Calculated properties

NaLaZr2O6 [Pmm2] by HSE06@PBE -> calculated E_g (direct) 5.772 eV
ordered ZnSe0.5Te0.5 [P-4m2, no. 115] by rSCAN -> calculated E_g (direct) 1.343 eV; vs observed: ZnSe0.5Te0.5 (alloy, F-43m): band gap 2.3 eV
HfSTe, sheet, +2.25% biaxial strain in its plane by r²SCAN -> calculated E_g (direct) 1.283 eV
HfSnSe4, sheet by HSE06 (remark: doubtful: the gap is so narrow that the bands may be crossed or inverted) -> calculated E_g (direct) 1.032 eV
SnZnO2 [Pmm2, no. 25], P = 2 GPa by PBE0@PBE -> calculated E_g (direct) 2.741 eV
AlIn2N3 [I-4m2, no. 119] by PBEsol0 -> calculated E_g (direct) 2.050 eV
calcite-type gallium borate [R-3c, no. 167] by optB88-vdW -> calculated E_g (direct) 3.857 eV
MgZnSiO4 [I212121] by HSE06@PBE -> calculated E_g (direct) 5.405 eV
SnTiS2Se2 [P3m1] by rVV10 (remark: doubtful: the gap is so narrow that the bands may be crossed or inverted) -> calculated E_g (direct) 0.300 eV
cubic rubidium lead tribromide [Pm-3m, no. 221], P = 2 GPa by HSEsol -> calculated E_g (direct) 1.837 eV
Al3P2As [Imm2, no. 44], -1% uniaxial deformation along [001] by HSE06@PBE -> calculated E_g (direct) 2.279 eV
yttrium orthoaluminate [P3m1, no. 156] by LDA -> calculated E_g (direct) 2.985 eV
Zn6K2O7 [P42/mnm, no. 136], biaxially strained by -0.8% in the (001) plane by HSE06@PBE -> calculated E_g (direct) 2.596 eV
cinnabar-type mercuric telluride by GW (G0W0@PBE) -> calculated E_g (direct) 0.886 eV; vs observed: HgTe (F-43m): band gap 0.0 eV (300 K)
Na2TaNbO6 [C2] by PBE -> calculated E_g (direct) 3.886 eV
rubidium auride [Pm-3m, no. 221] by PBE -> calculated E_g (direct) 1.649 eV